DFT results

InGaZnO$_{4}$ quenched into the amorphous state at 270 K ps⁻¹, In atom (bonded to 5 O; 3.94 Å from the defect) at an O vacancy holding two H (charge 0; as two H on metals; the missing O was bonded to 2 In and 2 Zn; nearest metals Zn at 1.8 Å, Zn at 2.0 Å, In at 2.2 Å, Ga at 3.4 Å and Ga at 3.5 Å) | HSE06 on r2SCAN geometries (remark: such values missed their lab check, which had only other elements; a learned potential made the glass; includes a lasting rearrangement of the glass) | ¹¹⁵In quadrupolar coupling constant C_Q 351 MHz
SiOCH model surface of methylated a-SiO$_{2}$ (2.8 Si-CH$_{3}$/nm², 1.4 OH/nm²), reaction OH* + BuNH2 → C4H10N* + H2O (BuNH2 = butylamine), at a gas pressure of 10 Pa, in a 1.45 nm² simulation cell | transition-state theory on r2SCAN+rVV10 (remark: not checked against measurements; one patch of a glass that a learned potential made; the slab may have a lower form) | E$_{a}$ for desorption of the gaseous product (Arrhenius, 250 °C) 0.31 eV | log10 of the prefactor of desorption of the gaseous product in s⁻¹ at 250 °C 15.0 | common logarithm of k$_{des}$ in s⁻¹ for the volatile product at 250 °C 12.0
gaseous SiCl(OH), name: chloro(hydroxo)silicon | binary-encounter-Bethe (BEB) theory on Hartree-Fock orbitals with an ωB97M-V threshold (remark: not checked against measurements) | electron-impact ionisation rate coefficient for Maxwellian electrons at kT = 2 eV 1.9e-16 m³/s | electron-impact ionisation rate coefficient for Maxwellian electrons at kT = 3 eV 1.6e-15 m³/s | electron-impact ionisation rate coefficient for Maxwellian electrons at kT = 5 eV 1.1e-14 m³/s | electron-impact ionisation rate coefficient for Maxwellian electrons at kT = 10 eV 5.5e-14 m³/s
Ge–O bond cleavage in Ge(OH)$_{3}$-OSiH$_{3}$ (a cluster model of SiGe oxide) by H$_{2}$SO$_{4}$ in aqueous solution, 3 additional explicit water molecules, 1 M preassociated etchant, associative pathway | ωB97M-V/SMD//B3LYP-D4 (remark: this method missed its lab check) | Gibbs energy change ΔG for forming the prereaction complex from the separated reactants at 25 °C 16.6 kJ/mol | activation free energy ΔG‡ from the isolated reactants to TS1 at 25 °C (H transfer with formation of the Ge-O bond) 28.6 kJ/mol | Gibbs free energy at 25 °C of adduct intermediate Int1 referenced to the infinitely separated reactants 23.2 kJ/mol | Gibbs free energy of the second transition state (H transfer) relative to the separated reactants at 25 °C 35.5 kJ/mol | G(INT2, adduct) − G(separated reactants) at 25 °C 35.3 kJ/mol | G(TS3, H transfer) − G(isolated reactants) at 25 °C 38.7 kJ/mol
TiC in Fm-3m, cleavage on the (111) plane, cut between atomic planes 1.25 Å apart, with C outermost on one side and Ti on the other | DFT (r2SCAN) (remark: not checked against measurements; r2SCAN probably overstates the clean faces' magnetism) | relaxed work of separation W$_{sep}$ in the 1×1 surface cell (both surfaces combined) 10.25 J m⁻² | sum of the unrelaxed surface energies of the two cleavage faces (γ$_{1}$ + γ$_{2}$) 12.36 J m⁻² | critical cleavage stress σ$_{c}$ for rigid separation 80.5 GPa | crack opening at the maximum of the traction–separation curve 0.69 Å | rigid decohesion energy per bond crossing the cleavage plane 2.09 eV
amorphous In-Ga-Zn-O (In:Ga:Zn = 4:1:1), In atom (neighbours O at 2.16, 2.18, 2.32, 2.33 and 2.38 Å; H at 1.75 Å; nearest metal In at 3.20 Å; 1.75 Å from the defect) at interstitial H (charge -1; as H on metal; nearest metals In at 1.7 Å, In at 2.1 Å, In at 3.1 Å, Ga at 3.2 Å and Ga at 3.4 Å) | DFT (r2SCAN) (remark: such values missed their lab check, which had only other elements; a learned potential made the glass; usually not the lowest form at this charge) | ¹¹⁵In quadrupolar coupling constant C_Q -377 MHz | quadrupolar asymmetry parameter η$_{Q}$ 0.57
aqueous-phase rupture of the Si–O linkage by the HF$_{2}$⁻ ion in a silylated oxide or low-permittivity film modeled as the cluster SiF$_{3}$-OSi(CH$_{3}$)$_{3}$, 3 additional explicit H₂O, etchant at 1 mol L⁻¹, associative reaction path | r2SCAN-D4/SMD//B3LYP-D4 (remark: this method missed its lab check) | Gibbs energy change ΔG for forming the prereaction complex from the separated reactants at 25 °C 26.4 kJ/mol | Gibbs free energy at 25 °C of adduct intermediate Int1 referenced to the infinitely separated reactants -11.5 kJ/mol | relative Gibbs energy of TS2 at 25 °C (forming Si–F bond, 4 H transfers, separated reactants = 0) 12.8 kJ/mol | G(INT2, adduct) − G(separated reactants) at 25 °C -31.7 kJ/mol | free energy of the third transition state (Si-O bond breaking) with respect to the isolated reactants at 25 °C -7.3 kJ/mol | free energy of the product complex with respect to the isolated reactants at 25 °C -30.3 kJ/mol
isolated slab with 8 metal-atom layers built from bulk ferroelectric Pca21 HfO$_{2}$ in the (011) orientation, polar axis along c, 3 HF adsorbed on each surface per 37 Å² cell | r2SCAN+rVV10 (remark: not checked against measurements) | effective coordination number in cation layer 1, counted from the positively polarized surface 6.3 | effective coordination number in cation layer 2, counted from the positively polarized surface 6.8 | effective coordination number in cation layer 3, counted from the positively polarized surface 6.6 | effective coordination number in cation layer 4, counted from the positively polarized surface 6.5 | effective coordination number in cation layer 5, counted from the positively polarized surface 6.5 | effective coordination number in cation layer 6, counted from the positively polarized surface 6.6
Al–Si pair (neutral atoms, isolated), lowest electronic state found, relative to the separated-atom limit | scalar-relativistic Hartree-Fock (remark: not checked against measurements) | interatomic potential at 0.9 Å 74.24 eV | interatomic potential at 1 Å 51.29 eV | interatomic potential at 1.1 Å 36.54 eV | interatomic potential at 1.2 Å 26.47 eV | interatomic potential at 1.3 Å 19.26 eV | interatomic potential at 1.4 Å 13.59 eV
gas-phase reaction SiF3(NEtMe) → SiF2(NEtMe) + F | a collision-limit estimate on ωB97M-V//PBE0-D3(BJ) (remark: not checked against measurements) | log10(k∞,max/s⁻¹) at 200 °C -57.3 | log10(k∞,max/s⁻¹) at 300 °C -44.3 | log10(k∞,max/s⁻¹) at 400 °C -35.1
gas-phase dissociative ionization e⁻ + CoCp(CO)(PH3) → CoCp(CO) + PH3⁺ + 2 e⁻ | r2SCAN-D4//ωB97X-D3(BJ) (remark: not checked against measurements; the double hybrid and the other functionals disagree) | 0 K thermochemical threshold energy 10.97 eV
silicon, Nb$_\text{i}$, charge +1, spin 1, about C3v symmetry, nucleus: Si with 4 Si at 2.34 to 2.46 Å and 1 Nb at 2.81 Å, 2.81 Å from the atom with the most spin, mean of 3 alike | DD-PBE0 on HSE06 geometries (remark: sensitive to the k-mesh) | Voronoi spin population of the atom 0.054 electrons
a-Ga-Zn-O (cation ratio Ga:Zn = 5:1), metal atom (of those within 4 Å) whose 1s level changes most at interstitial H (charge +1) | HSE06 on r2SCAN geometries (remark: such values missed their lab check; a learned potential made the glass; some sites include a lasting rearrangement of the glass) | maximum absolute ⁷¹Ga quadrupolar coupling constant C_Q among 4 sites where that atom is Ga 20.9 MHz | site-to-site variation (1σ) in the magnitude of the ⁷¹Ga nuclear quadrupole coupling constant C_Q among 4 gallium sites 4.5 MHz
amorphous Al$_{2}$O$_{3}$ film surface with an areal OH density of 7.2/nm², reaction SiHCl3 → SiHCl2* + Cl*, supercell area of 1.11 nm² | r2SCAN+rVV10 (remark: one patch of a glass that a learned potential made; other bonds change too; the slab has a lower form) | d$_{TS}$(Si–O) of the bond formed in the reaction 1.68 Å | d$_{TS}$(Cl–Al) of the bond formed in the reaction 3.04 Å | d$_{TS}$(Si–Cl) of the bond cleaved in the reaction 2.71 Å | lower bound on ν$_{imag}$ of the transition state 78 cm-1
single Cu atom on free-standing ML 1T-TiS$_{2}$ with a top-bottom S vacancy pair at the shortest possible separation, saddle-point geometry for through-sheet diffusion | r2SCAN+rVV10 | E$_{def}$ of the sheet 0.90 eV
gas-phase EI fragmentation CoCl$_{2}$Br + e⁻ → [CoClBr]⁺ + Cl + 2e⁻ | ωB97M-V//ωB97X-D3(BJ) (remark: not checked against measurements) | 0 K thermochemical threshold energy 12.24 eV